DFT results

CaZrO3 (calcium zirconate) (No. 38) by SevenNet-l3i5 (machine-learned potential) => lowest Γ-point phonon frequency excluding acoustic modes (imaginary reported as negative) -92.49 1/cm
Fe2RuMn3Ni2 (No. 160) by PET-OMat-S (machine-learned potential) => lowest Γ-point phonon frequency excluding acoustic modes (imaginary reported as negative) 49.76 1/cm
AgIn4I5 (No. 166) by PBEsol0 => lowest Γ-point phonon frequency excluding acoustic modes (imaginary reported as negative) 24.22 1/cm
RuNi6Cu5 (No. 71) by SevenNet-l3i5 (machine-learned potential) => lowest Γ-point phonon frequency excluding acoustic modes (imaginary reported as negative) 97.03 1/cm
VCuAl (P4/nmm) by PET-OMAD-S (machine-learned potential) => lowest Γ-point phonon frequency excluding acoustic modes (imaginary reported as negative) 132.5 1/cm
LaY2RhPd2Sn3 (Amm2) by MACE-MPA-0 (machine-learned potential) => lowest Γ-point phonon frequency excluding acoustic modes (imaginary reported as negative) 80.46 1/cm
Ba2Fe2O5 (P4/mmm) by DFT (PBEsol) (remark: not the ground state; doubtful) => lowest Γ-point phonon frequency excluding acoustic modes (imaginary reported as negative) 99.68 1/cm
HfZrCo2Ni2Zn2 (No. 115) by SevenNet-l3i5 (machine-learned potential) => lowest Γ-point phonon frequency excluding acoustic modes (imaginary reported as negative) -47.31 1/cm
C4H3BrN2 (No. 14) by rVV10 => lowest Γ-point phonon frequency excluding acoustic modes (imaginary reported as negative) 24.23 1/cm
CdHgSeTe (No. 25) by r2SCAN meta-GGA => lowest Γ-point phonon frequency excluding acoustic modes (imaginary reported as negative) 19.43 1/cm
Ba2Sr2SiGe (P-4m2) by PET-MAD-S 1.6 (machine-learned potential) => lowest Γ-point phonon frequency excluding acoustic modes (imaginary reported as negative) 35.97 1/cm
LaCu2Ga (No. 194) by SevenNet-0 (machine-learned potential) (remark: doubtful: it relaxed to a cell whose proportions differ from the given one's by over 8%) => lowest Γ-point phonon frequency excluding acoustic modes (imaginary reported as negative) 61.75 1/cm
Sn2ZnSSe2 (Cmc21) by PET-MAD-S 1.6 (machine-learned potential) => lowest Γ-point phonon frequency excluding acoustic modes (imaginary reported as negative) 42.75 1/cm
InAl3N4 (No. 6), +3% biaxial strain in the (001) plane by DFT (PBEsol) => lowest Γ-point phonon frequency excluding acoustic modes (imaginary reported as negative) 138.2 1/cm, average electronic part of the relative permittivity 5.429, static refractive index n(0) averaged over directions 2.330
LaPdSi2 (Cmcm) by HSE06 hybrid DFT => lowest Γ-point phonon frequency excluding acoustic modes (imaginary reported as negative) 85.76 1/cm
Nb2NiAs (No. 11) by HSE06 hybrid DFT => lowest Γ-point phonon frequency excluding acoustic modes (imaginary reported as negative) 101.7 1/cm
CoPtAs (No. 216) by DFT (PBEsol) => lowest Γ-point phonon frequency excluding acoustic modes (imaginary reported as negative) 184.8 1/cm
Y4CoCuPd (No. 10) by DFT (PBEsol) => lowest Γ-point phonon frequency excluding acoustic modes (imaginary reported as negative) 41.26 1/cm
K2H2Te (No. 15) by AM05 => lowest Γ-point phonon frequency excluding acoustic modes (imaginary reported as negative) 39.89 1/cm
W3Mo5 (No. 44) by DFT (PBEsol) => lowest Γ-point phonon frequency excluding acoustic modes (imaginary reported as negative) 101.3 1/cm
Cu5GaAl4 (No. 123) by DFT (PBEsol) => lowest Γ-point phonon frequency excluding acoustic modes (imaginary reported as negative) 76.59 1/cm
Ge7Si5 (No. 6) by GFN1-xTB (tight binding) => lowest Γ-point phonon frequency excluding acoustic modes (imaginary reported as negative) 53.63 1/cm
In3SnBi (No. 11) by DFT (PBEsol) => lowest Γ-point phonon frequency excluding acoustic modes (imaginary reported as negative) 19.73 1/cm
ScInS2 (No. 160) by SevenNet-l3i5 (machine-learned potential) => lowest Γ-point phonon frequency excluding acoustic modes (imaginary reported as negative) 22.47 1/cm
Ba4Al (No. 87) by DFT (PBEsol) => lowest Γ-point phonon frequency excluding acoustic modes (imaginary reported as negative) 48.80 1/cm
FeNiAs (P-62m) by SevenNet-0 (machine-learned potential) => lowest Γ-point phonon frequency excluding acoustic modes (imaginary reported as negative) -28.44 1/cm
Cu2Sc2SiGeSe8 (C2) by SevenNet-0+D3(BJ) (machine-learned potential) => lowest Γ-point phonon frequency excluding acoustic modes (imaginary reported as negative) 32.46 1/cm
KNaZnCdSbAs (No. 156) by PET-OMAD-S (machine-learned potential) => lowest Γ-point phonon frequency excluding acoustic modes (imaginary reported as negative) 45.60 1/cm
ScZnBi (I4/mmm) by PET-MAD-S 1.6 (machine-learned potential) => lowest Γ-point phonon frequency excluding acoustic modes (imaginary reported as negative) 65.65 1/cm
Ta2Co2GeSi (No. 26) by MACE-MPA-0 (machine-learned potential) => lowest Γ-point phonon frequency excluding acoustic modes (imaginary reported as negative) 97.57 1/cm
Co5Hg (No. 65) by r2SCAN meta-GGA => lowest Γ-point phonon frequency excluding acoustic modes (imaginary reported as negative) 98.60 1/cm
Mn2In3 (P4/m) by DFT (PBEsol) (remark: not the ground state) => lowest Γ-point phonon frequency excluding acoustic modes (imaginary reported as negative) 76.26 1/cm